First-principles data

compound, system, theory, ionization potential (IP) [eV]
tetragonal double perovskite Sr2GaSbO6(100) slab, 11.0 Å thick film, DFT (PBEsol), 6.06